Relaxed structures from a DFT study of these cases:
- an O vacancy with added H near the interface of SiO2 on Si(001)
- an O vacancy near the interface of SiO2 on Si(001)

They can include metastable forms and reference structures, such as a clean host or a free molecule. Learned potentials proposed many of the starting structures, and made any amorphous part.

A periodic cell (H6O85Si166, charge +1, net moment 1 μB), relaxed in HSE06:
257
Lattice="12.1738 0 0 0 12.1738 0 -0.3008 0.1299 29.8115" pbc="T T T"
O 0.975 8.325 0.033
O 5.99 6.079 0.124
O 3.822 1.376 0.25
Si 9.378 11.253 0.152
Si 2.467 8.953 0.421
O 10.437 10.099 0.521
Si 2.272 0.92 0.567
Si 4.502 5.554 0.644
Si 5.301 1.914 0.719
Si 7.477 6.626 0.68
Si 11.737 7.675 0.657
Si 7.135 10.57 0.664
Si 11.915 3.908 0.765
Si 9.569 3.29 0.922
O 9.886 0.316 1.04
Si 2.333 10.98 1.706
Si 3.53 7.339 1.832
Si 6.124 0.079 1.952
Si 1.125 2.434 1.973
Si 12.112 5.869 2.009
Si 7.218 8.59 1.954
Si 10.923 9.427 1.954
Si 4.833 3.739 2.079
Si 8.426 4.978 2.054
Si 9.669 1.403 2.244
Si 0.528 10.416 3.188
Si 4.182 11.561 3.166
Si 2.93 3.147 3.328
Si 1.778 6.644 3.274
Si 5.333 8.011 3.251
Si 6.652 4.291 3.421
Si 10.257 5.561 3.406
Si 9.05 9.093 3.353
Si 7.813 0.693 3.457
Si 11.592 1.786 3.469
Si 3.554 1.226 4.573
Si 1.138 8.55 4.559
Si 4.76 9.804 4.642
Si 10.885 3.684 4.707
Si 2.373 4.922 4.736
Si 5.999 6.184 4.651
Si 8.451 10.965 4.685
Si -0.04 12.112 4.74
Si 7.212 2.49 4.802
Si 9.661 7.347 4.78
Si 1.788 0.617 6.029
Si 5.337 1.842 6.029
Si 4.209 5.538 6.048
Si 11.532 7.977 6.032
Si 2.938 9.161 5.986
Si 6.602 10.373 6.019
Si 9.072 3.08 6.088
Si 0.528 4.313 6.059
Si 7.805 6.741 6.069
Si 10.269 11.561 6.06
Si 9.676 1.236 7.404
Si 1.15 2.462 7.377
Si 4.782 3.686 7.386
Si 8.434 4.91 7.418
Si -0.07 6.142 7.402
Si 3.572 7.36 7.388
Si 7.211 8.567 7.415
Si 10.887 9.76 7.428
Si 2.364 10.972 7.388
Si 5.99 12.2 7.382
Si 7.828 0.641 8.732
Si 11.498 1.868 8.748
Si 2.965 3.09 8.743
Si 6.605 4.282 8.758
Si 10.269 5.533 8.756
Si 1.754 6.735 8.754
Si 5.393 7.951 8.77
Si 9.048 9.15 8.775
Si 0.536 10.403 8.764
Si 4.177 11.581 8.751
Si -0.076 0.063 10.118
Si 3.572 1.257 10.091
Si 7.236 2.464 10.102
Si 10.898 3.704 10.109
Si 2.375 4.909 10.114
Si 5.994 6.108 10.127
Si 9.633 7.314 10.144
Si 1.125 8.556 10.098
Si 4.789 9.776 10.12
Si 8.438 11.002 10.099
Si 5.407 1.849 11.441
Si 2.95 9.15 11.443
Si 1.75 0.676 11.47
Si 9.057 3.108 11.455
Si 0.568 4.289 11.475
Si 4.176 5.516 11.508
Si 7.805 6.702 11.518
Si 11.476 7.939 11.459
Si 6.615 10.406 11.462
Si 10.257 11.631 11.455
Si 6.017 0.058 12.83
Si 9.664 1.303 12.812
Si 4.817 3.657 12.817
Si -0.025 6.119 12.81
Si 7.175 8.571 12.809
Si 10.825 9.774 12.772
Si 2.336 10.982 12.754
Si 1.174 2.488 12.887
Si 8.43 4.868 12.899
Si 3.555 7.365 12.854
Si 8.986 9.211 14.132
Si 0.504 10.341 14.069
Si 4.149 11.57 14.104
Si 7.841 0.749 14.186
Si 11.482 1.871 14.201
Si 3.063 3.017 14.239
Si 10.342 5.519 14.151
Si 1.748 6.745 14.245
Si 5.361 8.02 14.207
Si 6.566 4.245 14.266
Si 9.729 7.393 15.414
Si -0.137 12.123 15.428
Si 2.6 4.919 15.549
Si 5.995 6.181 15.495
Si 8.384 11.07 15.482
Si 3.602 1.126 15.575
Si 10.861 3.687 15.591
Si 1.085 8.604 15.555
Si 4.74 9.848 15.584
Si 7.117 2.418 15.735
Si 1.748 0.242 16.746
Si 0.652 4.462 16.68
Si 7.967 6.6 16.661
Si 6.429 10.97 16.793
Si 10.303 11.34 16.8
Si 8.842 3.559 16.899
Si 11.306 8.369 16.855
Si 2.787 9.506 16.886
Si 5.497 1.092 17.007
Si 4.317 5.637 17.029
O 8.344 5.092 17.198
O 10.751 9.846 17.329
O 2.249 10.983 17.402
O 0.363 5.883 17.495
H 4.761 4.425 17.777
O 1.191 1.247 17.937
O 7.844 7.672 17.881
H 10.092 12.212 17.984
O 3.058 8.536 18.202
O 6.865 10.196 18.187
O 9.134 3.011 18.42
O 0.845 3.798 18.519
Si 4.119 7.38 18.648
Si 7.022 8.705 18.799
O 5.534 8.099 18.941
O 10.608 5.123 19.021
Si 0.012 5.306 18.964
Si 1.519 2.303 19.091
Si 4.52 1.427 19.206
O 3.128 2.364 19.255
Si 9.606 3.989 19.622
O 4.149 12.12 19.782
O 3.718 6.731 20.108
O 5.599 2.123 20.191
O 0.614 6.079 20.185
O 7.817 8.807 20.191
O 0.711 1.967 20.438
O 8.397 4.701 20.376
O 10.571 3.192 20.6
H 2.118 10.932 20.703
O 6.07 5.746 20.815
H 2.443 7.835 21.024
O 8.003 1.424 21.085
Si 3.443 11.411 21.09
O 10.604 0.712 21.239
O 8.663 11.103 21.177
Si 11.485 2.067 21.266
Si 4.69 6.363 21.386
Si 6.551 2.005 21.499
Si 7.276 4.929 21.508
Si 8.133 9.627 21.545
Si 0.593 6.833 21.643
O 1.712 7.982 21.633
Si 9.077 0.379 21.71
O 4.325 10.184 21.668
O 11.358 7.522 21.977
O 6.759 3.503 22.063
O 3.329 0.369 22.239
O 4.984 7.715 22.196
O 3.982 5.237 22.297
O 9.279 8.949 22.424
O 6.777 9.688 22.398
O 5.86 1.063 22.626
Si 5.243 9.255 22.613
O 0.835 5.615 22.66
O 11.794 2.593 22.754
O 7.806 5.796 22.761
Si 4.344 1.141 23.226
O 3.939 2.695 23.154
O 9.992 4.52 23.206
Si 10.45 8.15 23.159
O 8.989 0.522 23.317
Si 3.896 4.237 23.574
Si 11.016 3.47 23.881
Si 8.979 5.602 23.86
O 9.782 6.981 24.059
Si 1.107 5.264 24.206
O 11.332 9.068 24.163
O 4.959 9.421 24.202
O 2.484 4.462 24.305
O 11.293 0.228 24.468
Si 9.842 0.914 24.627
O 5.071 4.542 24.644
O 4.253 0.466 24.696
O -0.068 4.285 24.746
O 10.101 2.499 24.776
O 1.704 12.002 24.948
O 1.174 6.635 25.028
O 4.801 7.055 25.167
O 8.419 5.09 25.273
Si 5.426 8.512 25.47
O 7.05 8.506 25.604
Si 0.229 12.132 25.601
Si 11.194 9.327 25.773
Si 3.085 12.274 25.764
O 9.084 0.436 25.938
Si 4.962 5.61 25.86
O 9.599 9.392 26.015
O -0.227 10.698 26.237
Si 1.135 7.351 26.476
O 2.263 8.506 26.515
O 0.323 1.269 26.589
O 11.87 8.095 26.596
Si 8.1 9.251 26.597
O 2.91 1.381 26.741
O 6.305 5.723 26.732
O 3.291 10.995 26.718
Si 7.77 5.05 26.75
O 3.702 5.197 26.763
O 7.496 10.736 26.828
O 4.811 8.988 26.891
O 7.469 3.534 27.198
Si 8.296 12.082 27.222
Si 3.312 9.478 27.266
Si 1.561 1.905 27.475
O 1.758 3.528 27.626
O 1.411 6.18 27.577
O 7.289 1.023 27.787
Si 2.501 4.979 27.813
O 8.743 5.852 27.77
O 8.224 8.449 27.989
Si 7.295 2.506 28.426
O 9.337 11.717 28.397
Si 8.759 7.139 28.79
O 1.284 1.204 28.907
O 3.005 9.394 28.852
H -0.158 4.276 29.168
H 6.055 10.485 29.228
O 5.901 2.591 29.26
O 3.185 5.155 29.271
O 10.277 7.409 29.346
O 8.56 2.811 29.375

A periodic cell (H7O85Si166, charge +1), relaxed in r2SCAN:
258
Lattice="12.1738 0 0 0 12.1738 0 -0.3008 0.1299 29.8115" pbc="T T T"
O 0.976 8.321 0
O 5.984 6.068 0.094
Si 9.371 11.24 0.128
O 3.816 1.387 0.21
Si 2.469 8.948 0.405
Si 2.266 0.92 0.538
O 10.426 10.074 0.486
Si 4.497 5.548 0.633
Si 11.741 7.668 0.634
Si 7.124 10.565 0.636
Si 5.295 1.919 0.696
Si 11.917 3.906 0.729
Si 7.474 6.619 0.656
Si 9.568 3.279 0.887
O 9.898 0.292 1.028
Si 2.33 10.981 1.683
Si 3.529 7.336 1.819
Si 6.12 0.08 1.926
Si 1.123 2.433 1.948
Si 7.214 8.584 1.93
Si 10.919 9.421 1.93
Si 8.424 4.966 2.026
Si 12.113 5.862 1.986
Si 4.831 3.735 2.07
Si 9.671 1.395 2.221
Si 4.18 11.562 3.149
Si 5.334 8.008 3.238
Si 0.523 10.417 3.167
Si 2.926 3.142 3.315
Si 1.775 6.641 3.259
Si 9.047 9.092 3.334
Si 7.811 0.692 3.435
Si 6.653 4.287 3.407
Si 10.255 5.555 3.385
Si 11.59 1.787 3.453
Si 1.133 8.55 4.544
Si 3.552 1.223 4.565
Si 5.999 6.18 4.642
Si 4.759 9.804 4.628
Si 10.883 3.683 4.697
Si 2.37 4.919 4.726
Si 8.45 10.965 4.67
Si -0.04 12.112 4.725
Si 7.212 2.486 4.79
Si 9.658 7.343 4.762
Si 1.786 0.614 6.023
Si 5.337 1.841 6.024
Si 4.207 5.534 6.041
Si 11.528 7.975 6.02
Si 2.936 9.16 5.974
Si 6.601 10.373 6.011
Si 10.269 11.561 6.049
Si 9.07 3.077 6.083
Si 0.525 4.312 6.053
Si 7.805 6.74 6.06
Si 9.676 1.234 7.401
Si 1.147 2.461 7.375
Si 4.78 3.684 7.385
Si 8.432 4.91 7.416
Si -0.072 6.143 7.397
Si 3.57 7.36 7.382
Si 7.21 8.566 7.41
Si 10.885 9.759 7.421
Si 2.363 10.969 7.386
Si 5.99 12.199 7.38
Si 7.828 0.641 8.734
Si 2.961 3.087 8.747
Si 11.498 1.866 8.751
Si 6.602 4.284 8.761
Si 10.268 5.533 8.757
Si 1.754 6.736 8.753
Si 5.392 7.951 8.769
Si 9.047 9.15 8.774
Si 0.535 10.399 8.763
Si 4.177 11.577 8.754
Si -0.076 0.058 10.123
Si 3.567 1.252 10.096
Si 7.237 2.465 10.107
Si 10.898 3.706 10.113
Si 2.374 4.912 10.118
Si 5.991 6.11 10.135
Si 9.634 7.316 10.148
Si 1.125 8.556 10.104
Si 4.791 9.772 10.129
Si 8.437 10.999 10.104
Si 5.405 1.848 11.444
Si 1.749 0.666 11.483
Si 9.058 3.113 11.465
Si 0.569 4.294 11.481
Si 4.173 5.519 11.521
Si 7.805 6.705 11.526
Si 11.476 7.94 11.471
Si 2.949 9.148 11.456
Si 6.618 10.401 11.476
Si 10.256 11.627 11.463
Si 6.009 0.057 12.837
Si 9.663 1.303 12.817
Si 4.823 3.656 12.824
Si -0.025 6.12 12.829
Si 7.182 8.568 12.833
Si 10.824 9.774 12.79
Si 2.331 10.971 12.78
Si 1.178 2.49 12.889
Si 8.436 4.876 12.915
Si 3.55 7.367 12.878
Si 0.498 10.332 14.102
Si 4.148 11.566 14.129
Si 7.834 0.752 14.187
Si 11.485 1.877 14.2
Si 3.07 3.013 14.244
Si 10.345 5.532 14.181
Si 5.361 8.02 14.23
Si 8.993 9.205 14.164
Si 6.57 4.25 14.28
Si 1.741 6.749 14.278
Si -0.133 12.14 15.434
Si 5.995 6.181 15.519
Si 9.741 7.399 15.473
Si 8.373 11.08 15.489
Si 3.604 1.13 15.596
Si 10.864 3.681 15.604
Si 2.61 4.908 15.56
Si 1.062 8.598 15.614
Si 4.741 9.844 15.617
Si 7.124 2.42 15.745
Si 0.661 4.444 16.676
Si 7.966 6.594 16.692
Si 1.745 0.251 16.768
Si 6.433 10.972 16.823
Si 10.287 11.396 16.794
Si 8.849 3.55 16.92
Si 11.28 8.419 16.945
Si 2.78 9.509 16.917
Si 5.507 1.103 17.022
Si 4.314 5.638 17.055
O 8.343 5.084 17.228
O 10.727 9.915 17.349
O 2.244 10.991 17.43
O 0.38 5.87 17.483
H 4.766 4.431 17.812
O 7.84 7.66 17.921
H 10.069 0.118 17.962
O 1.186 1.246 17.966
O 3.041 8.546 18.244
O 6.882 10.2 18.219
H 11.419 7.808 18.28
O 9.153 3.004 18.441
O 0.848 3.797 18.547
Si 4.108 7.385 18.672
Si 7.019 8.705 18.831
O 10.615 5.138 19.022
Si 0.024 5.312 18.964
O 5.521 8.114 18.966
Si 1.525 2.308 19.114
Si 4.535 1.448 19.21
O 3.136 2.374 19.267
Si 9.623 3.997 19.636
O 4.181 12.128 19.773
O 3.71 6.731 20.131
O 5.6 2.161 20.202
O 0.637 6.091 20.182
O 7.808 8.794 20.228
O 8.405 4.705 20.382
O 0.733 1.967 20.472
O 10.601 3.219 20.62
H 2.135 10.94 20.665
O 6.065 5.735 20.81
O 8.012 1.444 21.064
H 2.455 7.849 21.065
Si 3.457 11.413 21.068
O 10.611 0.724 21.239
O 8.666 11.111 21.166
Si 11.499 2.076 21.286
Si 4.694 6.364 21.399
Si 6.563 2.022 21.501
Si 7.282 4.939 21.513
Si 8.138 9.639 21.566
O 4.331 10.178 21.648
Si 9.079 0.391 21.696
Si 0.602 6.819 21.654
O 1.73 7.964 21.69
O 11.361 7.511 21.978
O 6.776 3.513 22.091
O 3.333 0.368 22.222
O 5.016 7.72 22.197
O 3.982 5.248 22.323
O 9.29 8.966 22.445
O 6.784 9.72 22.427
O 5.872 1.059 22.616
Si 5.25 9.266 22.612
O 0.824 5.584 22.662
O 11.8 2.59 22.781
O 7.812 5.831 22.752
O 3.944 2.692 23.145
Si 4.352 1.137 23.212
O 9.989 4.522 23.201
Si 10.465 8.153 23.165
O 8.973 0.535 23.304
Si 3.895 4.23 23.588
Si 11.007 3.474 23.895
Si 8.981 5.615 23.855
O 9.798 6.986 24.075
Si 1.1 5.254 24.216
O 11.36 9.072 24.16
O 4.94 9.433 24.199
O 2.478 4.446 24.322
O 11.281 0.221 24.446
Si 9.832 0.914 24.616
O 4.261 0.455 24.681
O 5.072 4.523 24.663
O 10.087 2.501 24.786
O -0.083 4.291 24.772
O 1.703 12 24.926
O 1.17 6.638 25.022
O 4.799 7.049 25.136
O 8.403 5.094 25.258
Si 5.424 8.507 25.452
O 7.053 8.492 25.57
Si 0.225 12.138 25.578
Si 3.086 12.27 25.745
Si 11.198 9.337 25.769
O 9.071 0.424 25.922
Si 4.96 5.616 25.86
O 9.596 9.406 25.989
O -0.226 10.71 26.237
Si 1.128 7.356 26.473
O 2.262 8.508 26.499
O 0.315 1.287 26.553
O 11.862 8.101 26.601
Si 8.096 9.244 26.57
O 2.909 1.384 26.718
Si 7.762 5.05 26.739
O 6.301 5.74 26.74
O 3.298 10.993 26.705
O 3.692 5.227 26.764
O 7.475 10.723 26.809
O 4.819 8.973 26.882
O 7.455 3.527 27.169
Si 8.276 12.07 27.203
Si 3.32 9.474 27.251
Si 1.555 1.91 27.448
O 1.751 3.533 27.602
O 1.394 6.187 27.581
O 7.262 1.01 27.767
Si 2.487 4.986 27.807
O 8.751 5.836 27.759
O 8.225 8.439 27.962
Si 7.283 2.498 28.399
O 9.328 11.712 28.374
Si 8.76 7.132 28.771
O 3.016 9.388 28.84
O 1.272 1.199 28.878
H -0.151 4.28 29.133
O 5.891 2.607 29.236
H 6.045 10.479 29.197
O 8.561 2.784 29.341
O 3.168 5.141 29.271
O 10.283 7.403 29.32

A periodic cell (H7O85Si166, charge -1), relaxed in r2SCAN:
258
Lattice="12.1738 0 0 0 12.1738 0 -0.3008 0.1299 29.8115" pbc="T T T"
O 5.983 6.069 0.097
Si 9.368 11.251 0.107
O 3.818 1.389 0.203
Si 2.47 8.947 0.405
Si 2.269 0.923 0.54
O 10.429 10.094 0.475
Si 4.494 5.553 0.64
Si 11.736 7.678 0.631
Si 7.124 10.567 0.627
Si 5.296 1.92 0.698
Si 11.918 3.908 0.73
Si 7.469 6.618 0.675
Si 9.568 3.287 0.89
O 9.886 0.315 0.995
Si 2.331 10.98 1.679
Si 3.528 7.339 1.824
Si 6.121 0.079 1.923
Si 1.125 2.433 1.948
Si 7.213 8.591 1.931
Si 10.917 9.433 1.922
Si 8.423 4.966 2.035
Si 12.112 5.868 1.979
Si 4.83 3.736 2.07
Si 9.669 1.396 2.212
Si 4.181 11.557 3.146
Si 5.335 8.009 3.24
Si 0.523 10.415 3.165
Si 2.927 3.139 3.316
Si 1.773 6.639 3.26
Si 9.05 9.092 3.33
Si 7.814 0.687 3.43
Si 11.588 1.781 3.445
Si 6.653 4.283 3.41
Si 10.259 5.553 3.387
Si 1.132 8.547 4.547
Si 3.552 1.218 4.562
Si 6.004 6.18 4.642
Si 4.757 9.801 4.631
Si 10.887 3.675 4.694
Si 2.373 4.916 4.725
Si 8.449 10.96 4.671
Si -0.045 12.109 4.721
Si 7.213 2.479 4.787
Si 9.662 7.341 4.761
Si 1.783 0.609 6.016
Si 5.339 1.831 6.02
Si 4.214 5.53 6.038
Si 11.53 7.968 6.026
Si 2.937 9.155 5.978
Si 6.6 10.365 6.012
Si 9.074 3.068 6.078
Si 0.53 4.303 6.052
Si 7.812 6.733 6.062
Si 10.267 11.554 6.051
Si 9.674 1.226 7.403
Si 1.152 2.451 7.374
Si 4.787 3.677 7.376
Si 8.44 4.897 7.413
Si -0.067 6.131 7.4
Si 3.574 7.35 7.38
Si 7.213 8.557 7.409
Si 10.885 9.754 7.426
Si 2.357 10.968 7.38
Si 5.989 12.19 7.377
Si 7.824 0.629 8.737
Si 2.973 3.079 8.739
Si 4.17 11.576 8.743
Si 11.502 1.85 8.752
Si 6.611 4.264 8.756
Si 10.274 5.515 8.76
Si 1.761 6.72 8.756
Si 5.395 7.938 8.765
Si 9.047 9.142 8.78
Si 0.536 10.392 8.768
Si -0.068 0.051 10.132
Si 3.576 1.253 10.098
Si 7.234 2.446 10.118
Si 10.901 3.682 10.118
Si 2.376 4.889 10.12
Si 5.998 6.086 10.125
Si 9.638 7.3 10.143
Si 1.13 8.544 10.1
Si 4.78 9.769 10.108
Si 8.443 10.995 10.112
Si 2.955 9.146 11.445
Si 6.598 10.398 11.449
Si 1.763 0.671 11.479
Si 5.403 1.839 11.47
Si 9.062 3.077 11.47
Si 0.572 4.262 11.486
Si 4.185 5.487 11.513
Si 7.808 6.681 11.511
Si 11.479 7.929 11.457
Si 10.272 11.607 11.475
Si 9.695 1.283 12.849
Si -0.034 6.097 12.807
Si 3.551 7.341 12.835
Si 7.17 8.562 12.775
Si 10.835 9.746 12.799
Si 2.33 10.976 12.76
Si 6.019 12.21 12.848
Si 1.181 2.466 12.919
Si 4.8 3.636 12.868
Si 8.435 4.847 12.899
Si 8.99 9.17 14.135
Si 0.495 10.303 14.124
Si 4.149 11.546 14.119
Si 7.861 0.707 14.204
Si 10.344 5.467 14.16
Si 1.773 6.669 14.22
Si 5.368 7.984 14.167
Si 11.504 1.869 14.27
Si 3.04 3.008 14.318
Si 6.583 4.217 14.288
Si 9.684 7.327 15.391
Si 5.983 6.169 15.493
Si 1.177 8.521 15.514
Si 8.425 11.025 15.502
Si -0.13 12.098 15.484
Si 3.596 1.084 15.626
Si 2.487 4.9 15.627
Si 4.782 9.796 15.559
Si 10.922 3.716 15.657
Si 7.161 2.379 15.758
Si 11.171 8.912 16.148
Si 7.943 6.567 16.675
Si 1.774 0.112 16.808
Si 6.453 10.927 16.782
Si 8.888 3.548 16.906
Si 2.858 9.38 16.855
Si 10.31 11.342 16.873
Si 5.538 1.044 17.005
Si 0.64 4.427 16.964
Si 4.303 5.591 17.017
O 8.261 5.044 17.192
O 2.308 10.834 17.368
O 10.781 9.847 17.481
O 0.312 5.901 17.601
H 4.792 4.377 17.741
O 7.856 7.622 17.92
H 10.051 12.219 18.049
O 1.27 0.846 18.179
O 1.021 3.459 18.24
O 3.09 8.463 18.213
O 6.868 10.155 18.195
O 9.258 3.096 18.445
Si 4.147 7.309 18.666
H 11.223 7.826 18.672
Si 7.035 8.671 18.822
Si 11.639 6.44 18.872
Si 1.578 2.167 19.037
O 10.329 5.506 19.018
O 5.553 8.053 19.005
Si 4.592 1.384 19.193
O 3.192 2.251 19.24
Si 9.662 4.162 19.605
O 4.298 12.063 19.808
O 3.705 6.715 20.143
O 5.609 2.16 20.2
O 0.419 6.327 20.174
O 7.853 8.815 20.212
O 0.786 2.012 20.448
O 10.759 3.455 20.525
O 8.377 4.615 20.451
H 2.125 11.003 20.595
O 6.057 5.718 20.814
Si 3.452 11.408 21.048
O 10.587 0.899 21.132
O 7.99 1.481 21.075
H 2.408 7.955 21.093
O 8.722 11.158 21.123
Si 11.538 2.223 21.183
Si 4.694 6.363 21.397
Si 6.54 2.036 21.513
Si 7.255 4.92 21.541
Si 8.132 9.707 21.529
Si 9.108 0.458 21.638
Si 0.546 6.927 21.661
O 4.223 10.125 21.672
O 1.731 8.018 21.776
O 6.713 3.516 22.15
O 11.33 7.644 22.061
O 3.326 0.357 22.216
O 5.056 7.713 22.201
O 3.992 5.254 22.34
O 6.734 9.824 22.321
O 9.213 9.049 22.517
O 5.852 1.068 22.629
O 0.78 5.66 22.644
Si 5.239 9.273 22.581
O 11.779 2.652 22.729
O 7.771 5.842 22.772
Si 4.329 1.136 23.207
O 3.897 2.688 23.177
O 9.969 4.578 23.206
Si 10.4 8.239 23.223
O 9.026 0.544 23.257
Si 3.873 4.235 23.59
Si 10.998 3.514 23.855
Si 8.953 5.655 23.862
O 9.736 7.045 24.105
Si 1.074 5.302 24.182
O 11.296 9.149 24.227
O 4.983 9.44 24.183
O 2.454 4.496 24.306
O 11.295 0.239 24.458
Si 9.844 0.937 24.584
O 4.247 0.451 24.682
O -0.096 4.324 24.747
O 5.043 4.512 24.684
O 10.092 2.524 24.753
O 1.135 6.668 25.028
O 1.696 11.995 24.96
O 4.806 7.056 25.12
O 8.389 5.114 25.267
Si 5.435 8.512 25.437
O 7.062 8.496 25.59
Si 0.219 12.163 25.604
Si 11.181 9.382 25.836
Si 3.087 12.277 25.757
O 9.058 0.44 25.883
Si 4.946 5.627 25.855
O 9.587 9.43 26.091
O -0.245 10.756 26.301
Si 1.118 7.377 26.477
O 2.263 8.523 26.495
O 0.315 1.324 26.56
O 11.865 8.14 26.639
Si 8.07 9.263 26.611
O 2.911 1.396 26.726
Si 7.747 5.077 26.743
O 6.281 5.755 26.746
O 3.309 11.005 26.726
O 3.675 5.266 26.765
O 7.451 10.75 26.807
O 4.821 8.977 26.867
O 7.448 3.555 27.179
Si 8.277 12.092 27.176
Si 3.326 9.478 27.251
Si 1.56 1.931 27.455
O 1.755 3.552 27.608
O 1.382 6.209 27.589
O 7.272 1.036 27.748
Si 2.478 5.011 27.811
O 8.733 5.872 27.758
O 8.167 8.465 28.011
O 9.325 11.723 28.349
Si 7.285 2.516 28.399
Si 8.74 7.152 28.791
O 3.025 9.378 28.839
O 1.274 1.211 28.879
H -0.157 4.274 29.131
O 5.892 2.608 29.236
H 6.041 10.48 29.192
O 8.564 2.8 29.337
O 3.163 5.156 29.273
O 10.271 7.427 29.314
O 0.675 8.456 29.805
